Computed values

[RPBE//r2SCAN+rVV10] LaF3(0001), ligand transfer F* + B(OCH3)3 → OCH3* + BF(OCH3)2, which hands OCH3 to a top La atom (originally bonded to 9 F), 1.33 nm² cell (remark: r2SCAN+rVV10 missed its lab check on barriers; a higher saddle may lie on the way; a lower path may exist; other bonds change too; the saddle covers only a later part of the step): effective activation energy E_a,eff (largest uphill climb from any state to a later one, desorption included) = 1.39 eV